Simulation summary

With PBEsol ΔSCF on r2SCAN+rVV10 geometries, we obtain for a surface Ir atom (bonded to 9 Ir, and to Cu of the adsorbate; level with the adsorbate-free surface's top heavy atom; one of 3 alike) beside the adsorbed product of the step Cu(acac)2 → Cu(acac)* + acac* on clean Ir(111) (surface coverage 0.98 nm⁻²) (remark: its lab check passed, but had no case like this; the product may have lower forms) an EB(Ir 4f7/2) (EF = 0, calibrated to one experimental line) of 60.38 eV and a binding energy offset of the iridium 4f7/2 photoemission peak from the substrate's own peak of -0.43 eV.